Simulation summary

r²SCAN+rVV10 gives a C atom (bonded to 3 H and Zn; one of 2 alike) of gaseous dimethylzinc (ZnMe2) (free gas-phase molecule) a C–H bond length of 1.09 Å and a C–Zn bond length of 1.91 Å.
scalar-relativistic CCSD(T) predicts that a free pair of neutral argon and calcium atoms (zero of energy at infinitely separated atoms, lowest electronic state obtained) (remark: not checked against measurements) has an interatomic potential energy U(r) at r = 0.2 Å of 7099.8 eV, an interatomic potential energy U(r) at r = 0.25 Å of 4566.2 eV, an interatomic potential energy U(r) at r = 0.3 Å of 3076.2 eV, an interatomic potential energy U(r) at r = 0.35 Å of 2110.8 eV, an interatomic potential energy U(r) at r = 0.4 Å of 1501.5 eV and an interatomic potential energy U(r) at r = 0.45 Å of 1105.5 eV.
r²SCAN + Landauer transport gives the Σ3 (552)/(112)[1-10] asymmetric tilt grain boundary in bcc Ta (remark: this method missed its lab check; may depend on the cell's size; may not be converged) an areal resistance of 1.18 fΩ m², an average electron reflection coefficient, incident from the (552) grain of 66.8 %, an average electron reflection coefficient, incident from the (112) grain of 67.1 % and a Landauer G/A of 0.5678 ×10¹⁵ S/m².
transition-state theory on rev-vdW-DF2//r²SCAN+rVV10 gives the reaction [C4H10O3P]* + Mo(PhEt)2 → [C4H10O3P]Mo(PhEt)* + PhEt (Mo(PhEt)2 = bis(ethylbenzene)molybdenum) at a full inhibitor layer of butylphosphonic acid (bound by BuPO3H2 → PC4H10O3* + ½ H2; 5.6 per nm²) on bare TiN(100) slab (1.78 nm² periodic slab, gas held at 10 Pa) (remark: not checked against measurements; from a constrained structure, not a true saddle; the final products' energy is unknown; with estimated vibrations) a log10(r<sub>net</sub> / s⁻¹) per site at 150 °C, competing reactions neglected of -101.8, a log10(r<sub>net</sub> / s⁻¹) per site at 250 °C, competing reactions neglected of -82.7 and a log10(r<sub>net</sub> / s⁻¹) per site at 350 °C, competing reactions neglected of -69.7.
ωB97X-D3(BJ) gives gaseous Co(SiCl3)(CO)3⁺ (doublet, cation of: tricarbonyl(trichlorosilyl)cobalt) a Co–Si separation of 2.206 Å, a minimum Co–C distance between central atom and ligand of 1.883 Å, a center-to-ligand d<sub>max</sub>(Co–C) of 1.935 Å, a smallest angle between two Co–C bonds at the same Co atom of 100 °, a ∠(C–Co–C)_max of 102 ° and a smallest C–Co–Si bond angle of 92 °.
r²SCAN+rVV10 on r²SCAN geometries gives cleavage along the (111) plane of cubic ClNa in Fm-3m, no. 225 (stepped fracture surface, in-plane cell vectors of 7.92 and 7.92 Å at 60° to each other) (remark: not checked against measurements; may depend on the slab's thickness; may be of another magnetic state) a work of cleavage into two relaxed surfaces with the energetically most favourable structure found at the r2SCAN level of 1.018 J/m^2.
r²SCAN on r²SCAN+rVV10 geometries predicts that an Al atom (bonded to 3 Cl, and to Cl of the surface) of intact adsorbed AlCl3 on Si(100)-(2×1):Cl with Cl–Si–Si–Cl dimers (surface coverage 0.85 nm⁻²) has an Al Bader charge (ground state) of 2.37 e, a final-state partial charge on Al from Bader analysis, including the charge of the core hole of 2.49 e and a number of electrons gained by the adsorbate on core-hole formation from Bader analysis, which overestimates the charge transfer of 0.20.
scalar-relativistic PBE0 predicts that a free pair of neutral argon and rhodium atoms (lowest state found, impact parameter b = 0, vs. E<sub>cm</sub>) (remark: not checked against measurements) has a turning-point distance for a collision energy of 1 eV of 2.032 Å, a turning-point distance for a collision energy of 3 eV of 1.815 Å, a turning-point distance for a collision energy of 10 eV of 1.563 Å, a turning-point distance for a collision energy of 30 eV of 1.304 Å, a turning-point distance for a collision energy of 100 eV of 1.025 Å and a turning-point distance for a collision energy of 300 eV of 0.801 Å.